reaction Ir(hfac)(CO)2(g) + 7 H2O(g) → Ir(s) + CF3CHO(g) + 5 CO2(g) + 11/2 H2(g) + 3 HF(g), hfac: hexafluoroacetylacetonate by r2SCAN+rVV10//rev-vdW-DF2 (remark: this method missed its lab check, putting depositions too far uphill) -> electronic energy change of the reaction, ΔE 1.27 eV, reaction Gibbs energy at 200 °C with all gaseous species at partial pressures of 1 bar -3.76 eV, reaction Gibbs energy at 300 °C with all gaseous species at partial pressures of 1 bar -4.56 eV, reaction Gibbs energy at 400 °C with all gaseous species at partial pressures of 1 bar -5.39 eV
reaction MoCp2Cl2(g) + 10/3 O3(g) → Mo(s) + Cl2(g) + 10 CO(g) + 5 H2(g) by rev-vdW-DF2 (remark: this method missed its lab check, putting depositions too far uphill) -> electronic energy change of the reaction, ΔE -10.19 eV, reaction Gibbs energy at 200 °C with all gaseous species at partial pressures of 1 bar -19.88 eV, reaction Gibbs energy at 300 °C with all gaseous species at partial pressures of 1 bar -21.61 eV, reaction Gibbs energy at 400 °C with all gaseous species at partial pressures of 1 bar -23.34 eV
reaction RhCp(CO)2(g) + 29/2 O3(g) → Rh(s) + 7 CO2(g) + 29/2 O2(g) + 5/2 H2O(g) by RPBE//rev-vdW-DF2 (remark: this method missed its lab check, putting depositions too far uphill) -> electronic energy change of the reaction, ΔE -52.15 eV, reaction Gibbs energy at 200 °C with all gaseous species at partial pressures of 1 bar -57.46 eV, reaction Gibbs energy at 300 °C with all gaseous species at partial pressures of 1 bar -58.63 eV, reaction Gibbs energy at 400 °C with all gaseous species at partial pressures of 1 bar -59.77 eV
reaction 5 Ti(N(CH3)2)2Cl2(g) + 13 SiH3CH3(g) → Ti5Si3(s) + 10 CH3NCH2(g) + 10 SiH3Cl(g) + 3 H2(g) + 13 CH4(g) by optB88-vdW//rev-vdW-DF2 (remark: this method missed its lab check, putting depositions too far uphill) -> electronic energy change of the reaction, ΔE 14.50 eV, reaction Gibbs energy at 200 °C with all gaseous species at partial pressures of 1 bar 2.66 eV, reaction Gibbs energy at 300 °C with all gaseous species at partial pressures of 1 bar 0.44 eV, reaction Gibbs energy at 400 °C with all gaseous species at partial pressures of 1 bar -1.77 eV
the reaction Ti(N(CH3)2)3Cp(g) + 4 SiH2I2(g) → TiSi2(s) + CpH(g) + 2 SiI4(g) + 3 CH3NCH2(g) + 5 H2(g) by RPBE//rev-vdW-DF2 (remark: this method missed its lab check, putting depositions too far uphill) -> electronic energy change of the reaction, ΔE 3.33 eV, reaction Gibbs energy at 200 °C with all gaseous species at partial pressures of 1 bar -0.79 eV, reaction Gibbs energy at 300 °C with all gaseous species at partial pressures of 1 bar -1.53 eV, reaction Gibbs energy at 400 °C with all gaseous species at partial pressures of 1 bar -2.26 eV
reaction of Pt(CH2CHCH2)2 gas with 6 (CH3)2NNH2 gas to form solid platinum, 6 CH3NCH2(g), 6 HCN(g) and 11 H2(g) by r2SCAN+rVV10//rev-vdW-DF2 (remark: this method missed its lab check, putting depositions too far uphill) -> electronic energy change of the reaction, ΔE 11.58 eV, reaction Gibbs energy at 200 °C with all gaseous species at partial pressures of 1 bar -2.39 eV, reaction Gibbs energy at 300 °C with all gaseous species at partial pressures of 1 bar -4.67 eV, reaction Gibbs energy at 400 °C with all gaseous species at partial pressures of 1 bar -6.98 eV
the reaction Cu(acac)2(g) + 3 O3(g) → Cu(s) + 2 CH3C(O)CHO(g) + 2 CH2CO(g) + 3 O2(g) + H2O(g), acac: acetylacetonate by rev-vdW-DF2 (remark: this method missed its lab check, putting depositions too far uphill) -> electronic energy change of the reaction, ΔE -5.35 eV, reaction Gibbs energy at 200 °C with all gaseous species at partial pressures of 1 bar -8.94 eV, reaction Gibbs energy at 300 °C with all gaseous species at partial pressures of 1 bar -9.63 eV, reaction Gibbs energy at 400 °C with all gaseous species at partial pressures of 1 bar -10.31 eV
the reaction 1/2 [CoCl2]2(g) + 2 SiH(CH3)3(g) → Co(s) + 2 SiCl(CH3)3(g) + H2(g) by rev-vdW-DF2 (remark: this method missed its lab check, putting depositions too far uphill) -> electronic energy change of the reaction, ΔE -2.77 eV, reaction Gibbs energy at 200 °C with all gaseous species at partial pressures of 1 bar -2.82 eV, reaction Gibbs energy at 300 °C with all gaseous species at partial pressures of 1 bar -2.83 eV, reaction Gibbs energy at 400 °C with all gaseous species at partial pressures of 1 bar -2.84 eV
reaction 7/5 WO2Cl2(g) + 4/5 SiH(CH3)3(g) → W(s) + 2/5 WOCl3(g) + 4/5 SiCl2(g) + 12/5 CO(g) + 4 H2(g) by optB88-vdW//rev-vdW-DF2 (remark: this method missed its lab check, putting depositions too far uphill) -> electronic energy change of the reaction, ΔE 6.95 eV, reaction Gibbs energy at 200 °C with all gaseous species at partial pressures of 1 bar 2.76 eV, reaction Gibbs energy at 300 °C with all gaseous species at partial pressures of 1 bar 2.05 eV, reaction Gibbs energy at 400 °C with all gaseous species at partial pressures of 1 bar 1.34 eV